[r2SCAN+rVV10] rutile-type TiO2–GeO2 superlattice with (101) interfaces, 1 cation layers alternating with 3, no applied stress, P21/c space group (remark: not checked against measurements): effective CN of Ge atoms = 6, maximum Ge displacement from the ideal position = 0.05 angstrom, maximum O displacement from the ideal position = 0.08 angstrom